Calculated properties

Calculations on an In atom (bonded to 6 O; to 5 O without the defect; 2.93 Å from the defect) at interstitial H (charge -1; as a hydroxyl; nearest metals In at 2.4 Å, In at 2.5 Å, In at 2.7 Å, In at 2.9 Å and In at 2.9 Å) in glassy In2O3 with r²SCAN (remark: not checked against measurements; a learned potential made the glass; it may ionize in a larger cell; metals trap two of the electrons, and in HSE06 such forms are almost never as stable as charge +1; includes a lasting rearrangement of the glass; without the cell's charged background, about 0.2 eV higher per unit of positive charge; with the core hole its sign may differ) yield an initial-state In 1s binding-energy shift (relative to its element's mean in the defect-free film) of -0.21 eV and an initial-state In 1s binding-energy shift (relative to the same atom without the defect) of -0.11 eV.
Calculations on an O atom (bonded to 3 In; 3.69 Å from the defect) at an O vacancy holding one H (charge +1; as H on metal; the missing O was bonded to 2 In, 1 Ga and 1 Zn; nearest metals Ga at 1.9 Å, Zn at 2.1 Å, In at 2.3 Å, In at 2.7 Å and In at 3.2 Å) in amorphous In-Ga-Zn oxide (In:Ga:Zn = 3:2:1) with HSE06 on r2SCAN geometries (remark: such values missed their lab check; a learned potential made the glass) yield a quadrupole coupling C_Q of ¹⁷O of 5.39 MHz.
With RPBE, we obtain for diffusion of the interstitial F along the coherent interface of C54 TiSi2(001) with O-terminated α-quartz SiO2(0001) (matched at 1:1 surface cells, rotated by 0.1°, SiO2 strained by -2.9% and -3.4%, with a the shortest axis and c the longest) (remark: the same calculation in r2SCAN missed its lab check; an idealized interface) a migration barrier (along [110]) of 1.68 eV and a migration barrier (in the plane, perpendicular to [110]) of 1.68 eV.
Calculations on a regular Si-Si bond with added OH near the interface of Si4O5N2 on Si(001) (distance from interface 1 into the Si: 1.0 Å) with HSE06 (remark: one site in one model; its rebonding leaves an atom further out short of a bond; the defect moves or rebonds away from this site; this method missed its lab check) yield an isotropic Si-29 hyperfine coupling of the atom with the most spin (charge state 0) of -100.5 MHz.
Calculations on an O atom (bonded to 3 In; 3.07 Å from the defect) at an O vacancy (charge 0; the missing O was bonded to 1 In and 2 Ga; nearest metals In at 1.5 Å, Ga at 1.9 Å, In at 3.2 Å, Ga at 3.2 Å and Ga at 3.4 Å) in amorphous indium-gallium oxide (2:1 In:Ga) with LAK on r2SCAN geometries (remark: such values missed their lab check; a learned potential made the glass; includes a lasting rearrangement of the glass) yield a quadrupole coupling C_Q of ¹⁷O of 4.00 MHz.
With PBEsol ΔSCF on r2SCAN+rVV10 geometries, we obtain for a surface Hf atom (bonded to 6 O, and to N of the adsorbate; 3.2 Å below the adsorbate-free surface's top heavy atom) beside intact adsorbed MeNH2 on am-HfO2 with a surface OH concentration of 6.7 per nm² (surface concentration Γ = 0.84 nm⁻²) (remark: its lab check passed, but had no case like this; one small patch, and a learned potential made the glass; less sure for a transition metal in a compound) a core-level Hf 4f7/2 binding-energy shift (relative to the substrate's own line) of 0.19 eV.
Calculations on the reaction Al(CH3)F2* → AlF2* + CH3* on Al/Ru-terminated RuAl(110) with r2SCAN+rVV10//rev-vdW-DF2 (remark: this method puts whole depositions too far uphill; the slab's lower magnetic state isn't used) yield a reaction energy (each species adsorbed separately) of -0.07 eV.
With rev-vdW-DF2 on r2SCAN+rVV10 geometries, we obtain for one He atom in Na2Si2O5 with an amorphous structure (lowest-energy interstitial site of one cell, centre 2.31 Å from the nearest pristine host atom, shortest contact with the host He···Na 2.35 Å) (remark: not checked against measurements; a learned potential made the glass) a solution energy (from the free gas, negative if bound) of 0.05 eV.
With ωB97M-V/C-PCM//B3LYP-D4, we obtain for the oxidative attack of H2O2 on the Ga–As bond of the Ga(OH)2(H2O)–AsH2 cluster model of GaAs in water (2 further explicit waters, etchant at 1 mol/L, a second alternative to the lowest path found, multistep oxidation) (remark: this method missed its lab check; probably too high, as this functional overestimates saddles with a long O-O bond; the metal has fewer neighbors than in many solids, so may react far more easily than its film; the metal may hold too few waters; ωB97M-V's barriers on metals are below measured ones) a Gibbs energy barrier at 25 °C (largest rise from the reactants or any minimum reached first) of 124.2 kJ/mol.
Calculations on P at the Ge position next to Y at the Ge position in alpha-quartz germanium dioxide in P3121 (charge 0, atom: P with 4 O at 1.49 to 1.57 Å, part of the defect) with PBEsol ΔSCF on r2SCAN geometries (remark: such values missed their lab check, which had only other elements) yield a core-level P 2p binding-energy shift (relative to P on Ge's site at charge +1) of -1.11 eV.
With r²SCAN, we obtain for an O atom (bonded to 2 In and 1 Ga; 2.84 Å from the defect) at an O vacancy (charge +2; the missing O was bonded to 1 In and 2 Ga; nearest metals Ga at 2.1 Å, Ga at 2.3 Å, In at 3.2 Å, In at 3.4 Å and Ga at 3.5 Å) in amorphous In-Ga-Zn-O (In:Ga:Zn = 1:2:1) (remark: not checked against measurements; a learned potential made the glass; the structure isn't a minimum in HSE06; includes a lasting rearrangement of the glass; without the cell's charged background, about 0.2 eV higher per unit of positive charge; with the core hole its sign may differ) an initial-state O 1s binding-energy shift (relative to its element's mean in the defect-free film) of 0.04 eV and an initial-state O 1s binding-energy shift (relative to the same atom without the defect) of 0.27 eV.
With PBEsol, we obtain for Ti occupying Al sites at the coincidence-lattice interface of NiAl(110) against Si-terminated SiC(111) of the 3C polytype (A = 1.16 nm² per solute, coincidence lattice of 10:14 surface meshes, azimuthal rotation 10.9°, SiC strained by 1.4% and -0.6%) (remark: not checked against measurements; an idealized interface, with no sites tried inside the SiC) a segregation energy from a substitutional site in bulk NiAl (negative if bound) (most stable site) of -0.45 eV.
With r2SCAN+rVV10, we obtain for a C atom (in C4H13HfO4; bonded to 3 H and O; C-O 1.40 Å; one of 3 alike) of reacted Hf(OMe)4 (turned into C4H13HfO4 (with H from the slab, on O)) on amorphous SiO2 slab with 2.1 –OSiMe3/nm² and 2.1 OH/nm² on its surface (surface concentration Γ = 0.69 nm⁻²) (remark: one small patch, and a learned potential made the glass; the surface is metastable, as it has a lower form; other products may be lower) a shortest bond length C-H of 1.09 Å, a longest bond length C-H of 1.10 Å and a height above the adsorbate-free surface's top heavy atom of -1.5 Å.
Calculations on an O atom (bonded to 1 Ga and 2 Zn; 2.86 Å from the defect) at an O vacancy with one H 4.0 Å away (charge -1; as H on metal; the missing O was bonded to 1 In, 1 Ga and 1 Zn; the metals nearest to the vacant site are Ga at 1.4 Å, In at 1.7 Å, Zn at 2.2 Å, Zn at 3.3 Å and In at 3.5 Å) in amorphous InGaZnO4 with LAK on r2SCAN geometries (remark: such values missed their lab check; a learned potential made the glass; metals trap two of the electrons, and in HSE06 such forms are almost never as stable as charge +1) yield a quadrupole coupling C_Q of ¹⁷O of 5.35 MHz.
Calculations on CH3OH* → CH2OH* + H* on Ru(0001) at a p-cymene precoverage of 0.6 nm⁻² (1.59 nm² cell, cymene: p-cymene) with rev-vdW-DF2 (remark: this method missed its lab check on clean surfaces' barriers) yield an activation barrier from the adsorbed reactant of 0.67 eV and a reverse activation barrier from the separately adsorbed products of 0.91 eV.
With HSE06-D3(BJ)//r2SCAN+rVV10, we obtain for the etch reaction NiF2(s) + TMEDA(g) → NiF2(TMEDA)(g) (TMEDA = tetramethylethylenediamine) of bulk NiF2 in P42/mnm (remark: only r2SCAN+rVV10 has a lab check's verdict; another spin state is close in energy) an overall reaction energy per atom removed of 1.08 eV.
Calculations on the breaking of the Si-N bond in a cluster model of SiCN, Si(OH)3-NHSi(CH3)3, by HF with H3O⁺ participation in the aqueous phase (with 3 extra water molecules treated explicitly, 1 mol L⁻¹ preassembled etchant, via an associative pathway) with r2SCAN-D4/SMD//B3LYP-D4 (remark: this method missed its lab check; the change with temperature is unreliable; ωB97M-V's Si-N barriers are far below those from measured etch rates) yield a log10 of the Eyring rate per bond in s⁻¹ (80 °C, 1 mol/L of preassociated etchant) of 8.6.
With optB86b-vdW, we obtain for a bilayer of GaSe-type GaInSe2 (Se-Ga-In-Se from the bottom) on GaSe-type GaInSe2 (Se-In-Ga-Se from the bottom) in AbbA CbbC stacking (anion positions in capital letters, lowest atomic plane first) (remark: not checked against measurements) an interlayer shear mode of rigid layers of 15.1 cm-1 and an interlayer breathing mode of rigid layers of 22.9 cm-1.
With rev-vdW-DF2//r2SCAN+rVV10, we obtain for the reaction AlMe3 → AlMe2* + Me* (dissociative adsorption) on clean Re(0001) (surface supercell of 1.05 nm²) (remark: not checked against measurements) an adsorption energy before reaction (negative if bound) of -1.73 eV, a reaction energy (from the separated reactants to the product) of -2.13 eV and a reaction energy (from the separated reactants to the product, at the best site found) of -2.27 eV.
Calculations on the insertion reaction MoI4 + SiCl2 → Mo(SiCl2I)I3 in the gas phase with collision theory for hard spheres 5 Å across (remark: not checked against measurements; no saddle was found, and the real rate may be far lower; may be far slower at low pressure) yield a log10 of an upper bound on the rate constant in cm³ molecule⁻¹ s⁻¹ (100 °C, high-pressure limit) of -9.6, a log10 of an upper bound on the rate constant in cm³ molecule⁻¹ s⁻¹ (200 °C, high-pressure limit) of -9.6, a log10 of an upper bound on the rate constant in cm³ molecule⁻¹ s⁻¹ (300 °C, high-pressure limit) of -9.5 and a log10 of an upper bound on the rate constant in cm³ molecule⁻¹ s⁻¹ (400 °C, high-pressure limit) of -9.5.
With r²SCAN, we obtain for polar orthorhombic (Pca21) Hf0.25Zr0.75O2 with La on 6.25% of the cation sites and compensating vacancies on 1.56% of the O sites (0 GPa, Zr23Hf7La2O63 quasirandom supercell, single configuration) (remark: not checked against measurements) a lattice constant a of 5.309 Å, a lattice constant b of 5.088 Å and a lattice constant c of 5.134 Å.
Calculations on the cathodic reaction of [GeCl3(OH)2]⁻ with 2 H⁺ and 2 e⁻ to give [GeCl3]⁻ and 2 H2O in aqueous media with ωB97M-V/SMD//B3LYP-D4 with no outer waters (remark: this method missed its lab check; the method's mean absolute error on like measurements is 0.49 V) yield a standard reduction potential vs SHE of 0.13 V.
Calculations on a bilayer of GaSe-type GaInS2 (S-Ga-In-S from the bottom) on GaSe midway between AbbA BaaB and AbbA CbbC stacking (stacking notation starts at the bottom, capitals mark anions, common in-plane lattice imposed on the layers) with LDA (remark: not checked against measurements) yield an energy relative to AbbA BaaB stacking of 14.71 meV per unit cell, an interlayer spacing between the facing atomic planes of 3.164 Å and an electrostatic potential step (vacuum above minus below) of -383.2 mV.
With HSE06-D3(BJ)//r2SCAN+rVV10, we obtain for the reaction O-H* + WF6 → O-WF5* + HF (first ligand exchange) on hydroxylated h-La2O3(0001) with 10.0 OH/nm² (surface supercell of 1.20 nm²) (remark: r2SCAN+rVV10 missed its lab check on barriers; a higher saddle may lie on the way; other bonds change too) a transition-state energy (relative to the separated reactants) of -2.31 eV and a reverse barrier (from the adsorbed products) of 0.89 eV.